DFT results

Crystal; Symmetry; Case; Theory; Near-Fermi-level density of states (DOS, window half-width ≈ 0.2 eV) [states/eV per atom]
ScZr₂In₃; Cmmm; -; r²SCAN; 0.732
(110) MgPtPdAl surface; F-43m; t_film = 8.7 Å; mBEEF; 0.359
(010) Mg₂Ag₃In surface; Cmmm; t_film = 6.9 Å; r²SCAN; 0.340
(010) Zr₂Co₂Al surface; Immm; t_film = 10.4 Å; HSE06; 0.460